Simulation summary

Calculations on strontium fluoride (P-62m) with r²SCAN yield an electrons per atom (filled shells, F 2p) of 5.8 and a band centre from the valence band top (filled shells, F 2p) of -0.90 eV.
With r²SCAN+rVV10, we obtain for elpasolite cesium sodium bismuth chloride an electrons per atom (filled shells, Cs 5p) of 6.0, a band centre from the valence band top (filled shells, Cs 5p) of -6.47 eV, an electrons per atom (filled shells, Bi 6s) of 2.0, a band centre from the valence band top (filled shells, Bi 6s) of -8.62 eV, an electrons per atom (filled shells, Bi 6p) of 1.8 and an electrons per atom (filled shells, Cl 3p) of 5.6.
With r²SCAN, we obtain for Ba8Ag2Al (Cm) an electrons per atom (filled shells, Ba 5p) of 6.0, a band centre from the Fermi level (filled shells, Ba 5p) of -14.62 eV, an electrons per atom (filled shells, Ag 4d) of 9.9, a band centre from the Fermi level (filled shells, Ag 4d) of -4.84 eV, an electrons per atom (filled shells, Al 3p) of 3.4 and a band centre from the Fermi level (filled shells, Al 3p) of -0.79 eV.
With r²SCAN, we obtain for Sc3InSn2 (C2/c) an electrons per atom (filled shells, Sn 5s) of 1.4, a band centre from the Fermi level (filled shells, Sn 5s) of -7.44 eV, an electrons per atom (filled shells, Sn 5p) of 3.0 and a band centre from the Fermi level (filled shells, Sn 5p) of -2.59 eV.
With r²SCAN+rVV10, we obtain for C8H36N4O16P4 (P-1) an electrons per atom (filled shells, C 2p) of 3.0, a band centre from the valence band top (filled shells, C 2p) of -4.37 eV, an electrons per atom (filled shells, H 1s) of 0.5, a band centre from the valence band top (filled shells, H 1s) of -5.52 eV, an electrons per atom (filled shells, P 3p) of 1.3 and a band centre from the valence band top (filled shells, P 3p) of -4.89 eV.
Calculations on LiAcPd2Ge2 (P-3m1) with r²SCAN yield an electrons per atom (filled shells, Ac 6d) of 2.1, a band centre from the Fermi level (filled shells, Ac 6d) of -2.64 eV, an electrons per atom (filled shells, Ac 5f) of 0.4, a band centre from the Fermi level (filled shells, Ac 5f) of -2.92 eV, an electrons per atom (filled shells, Pd 4d) of 9.3 and a band centre from the Fermi level (filled shells, Pd 4d) of -3.53 eV.
With r²SCAN, we obtain for K6MgO4 (P63mc) an electrons per atom (filled shells, K 3p) of 6.0, a band centre from the valence band top (filled shells, K 3p) of -13.31 eV, an electrons per atom (filled shells, O 2p) of 5.4 and a band centre from the valence band top (filled shells, O 2p) of -0.63 eV.
With r²SCAN, we obtain for Ti2Nb4Si3C3 (C2/c) an electrons per atom (filled shells, C 2p) of 3.2 and a band centre from the Fermi level (filled shells, C 2p) of -4.33 eV.
Calculations on RbK2ZnH5 (I4/mcm) with r²SCAN yield an electrons per atom (filled shells, Rb 4p) of 6.0, a band centre from the valence band top (filled shells, Rb 4p) of -10.34 eV, an electrons per atom (filled shells, K 3p) of 6.0, a band centre from the valence band top (filled shells, K 3p) of -13.30 eV, an electrons per atom (filled shells, Zn 3d) of 10 and a band centre from the valence band top (filled shells, Zn 3d) of -5.61 eV.
With r²SCAN, we obtain for SrTi4(AsO4)6 (R-3) an electrons per atom (filled shells, Ti 3d) of 1.9, a band centre from the valence band top (filled shells, Ti 3d) of -3.18 eV, an electrons per atom (filled shells, As 4s) of 0.5, a band centre from the valence band top (filled shells, As 4s) of -8.22 eV, an electrons per atom (filled shells, As 4p) of 1.1 and a band centre from the valence band top (filled shells, As 4p) of -4.52 eV.
Calculations on Cs2SiBr6 (Fm-3m) with r²SCAN+rVV10 yield an electrons per atom (filled shells, Cs 5p) of 6.0, a band centre from the valence band top (filled shells, Cs 5p) of -6.52 eV, an electrons per atom (filled shells, Si 3p) of 2.1, an electrons per atom (filled shells, Br 4p) of 5.4 and a band centre from the valence band top (filled shells, Br 4p) of -1.52 eV.
With r²SCAN+rVV10, we obtain for BaAgAs (I41md) an electrons per atom (filled shells, As 4p) of 4.6 and a band centre from the valence band top (filled shells, As 4p) of -1.91 eV.
With r²SCAN+U, we obtain for Sr4GaMoO8 (Cmmm) an electrons per atom (filled shells, Ga 4s) of 0.5, a band centre from the valence band top (filled shells, Ga 4s) of -7.39 eV, an electrons per atom (filled shells, Ga 4p) of 0.7, a band centre from the valence band top (filled shells, Ga 4p) of -5.10 eV, an electrons per atom (filled shells, Mo 4d) of 3.5 and a band centre from the valence band top (filled shells, Mo 4d) of -5.09 eV.
Calculations on Ce4B2N5 (C2/m) with r²SCAN yield an electrons per atom (filled shells, Ce 5d) of 1.6, a band centre from the Fermi level (filled shells, Ce 5d) of -3.54 eV, an electrons per atom (filled shells, Ce 4f) of 1.1, a band centre from the Fermi level (filled shells, Ce 4f) of -0.86 eV, an electrons per atom (filled shells, B 2p) of 1.6 and a band centre from the Fermi level (filled shells, B 2p) of -4.90 eV.
With r²SCAN, we obtain for HoNiGe3 (Cmmm) an electrons per atom (filled shells, Ho 5d) of 2.3, a band centre from the Fermi level (filled shells, Ho 5d) of -3.01 eV, an electrons per atom (filled shells, Ni 3d) of 8.9, a band centre from the Fermi level (filled shells, Ni 3d) of -2.65 eV, an electrons per atom (filled shells, Ge 4s) of 1.4 and a band centre from the Fermi level (filled shells, Ge 4s) of -9.25 eV.
With r²SCAN+rVV10, we obtain for In6SnCl8 (R-3) an electrons per atom (filled shells, Cl 3p) of 5.4 and a band centre from the valence band top (filled shells, Cl 3p) of -3.08 eV.
Calculations on Heusler Cu2ZrAl with r²SCAN yield an electrons per atom (filled shells, Cu 3d) of 9.7, a band centre from the Fermi level (filled shells, Cu 3d) of -3.89 eV, an electrons per atom (filled shells, Zr 4d) of 3.4, a band centre from the Fermi level (filled shells, Zr 4d) of -2.94 eV, an electrons per atom (filled shells, Al 3p) of 2.7 and a band centre from the Fermi level (filled shells, Al 3p) of -3.43 eV.
Calculations on ScCuIn (Pmma) with r²SCAN yield an electrons per atom (filled shells, Sc 3d) of 1.9, a band centre from the Fermi level (filled shells, Sc 3d) of -1.85 eV, an electrons per atom (filled shells, Cu 3d) of 9.7, a band centre from the Fermi level (filled shells, Cu 3d) of -3.55 eV, an electrons per atom (filled shells, In 5s) of 1.2 and a band centre from the Fermi level (filled shells, In 5s) of -6.07 eV.
Calculations on AlB2-type CaGa2 (P6/mmm) with r²SCAN yield an electrons per atom (filled shells, Ga 4s) of 1.1, a band centre from the Fermi level (filled shells, Ga 4s) of -6.72 eV, an electrons per atom (filled shells, Ga 4p) of 2.6 and a band centre from the Fermi level (filled shells, Ga 4p) of -2.40 eV.
Calculations on La6Ru2Sn (C2/m) with r²SCAN yield an electrons per atom (filled shells, La 5d) of 2.2, a band centre from the Fermi level (filled shells, La 5d) of -1.65 eV, an electrons per atom (filled shells, La 4f) of 0.2, a band centre from the Fermi level (filled shells, La 4f) of -1.50 eV, an electrons per atom (filled shells, Ru 4d) of 7.3 and a band centre from the Fermi level (filled shells, Ru 4d) of -2.16 eV.
Calculations on WTeSe (C2/m) with r²SCAN+rVV10 yield an electrons per atom (filled shells, W 5d) of 5.0, a band centre from the Fermi level (filled shells, W 5d) of -3.29 eV, an electrons per atom (filled shells, Te 5s) of 1.8, a band centre from the Fermi level (filled shells, Te 5s) of -11.63 eV, an electrons per atom (filled shells, Te 5p) of 4.2 and a band centre from the Fermi level (filled shells, Te 5p) of -3.28 eV.
With r²SCAN, we obtain for Nd2AuP3 (Pnma) an electrons per atom (filled shells, Nd 5d) of 2.1, a band centre from the Fermi level (filled shells, Nd 5d) of -3.45 eV, an electrons per atom (filled shells, Au 5d) of 9.5, a band centre from the Fermi level (filled shells, Au 5d) of -5.39 eV, an electrons per atom (filled shells, P 3p) of 3.8 and a band centre from the Fermi level (filled shells, P 3p) of -3.49 eV.
With r²SCAN+rVV10, we obtain for Sr3La2UAs6 (C2/m) an electrons per atom (filled shells, La 5d) of 1.9, an electrons per atom (filled shells, La 4f) of 0.2, a band centre from the valence band top (filled shells, La 4f) of -0.82 eV, an electrons per atom (filled shells, U 6d) of 2.9, an electrons per atom (filled shells, U 5f) of 2.7 and a band centre from the valence band top (filled shells, U 5f) of -0.63 eV.
With r²SCAN+rVV10, we obtain for Sn3AsSe2 (C2/c) an electrons per atom (filled shells, Sn 5s) of 1.8, a band centre from the Fermi level (filled shells, Sn 5s) of -6.21 eV, an electrons per atom (filled shells, Sn 5p) of 1.9, an electrons per atom (filled shells, As 4s) of 1.6, a band centre from the Fermi level (filled shells, As 4s) of -10.83 eV and an electrons per atom (filled shells, As 4p) of 3.6.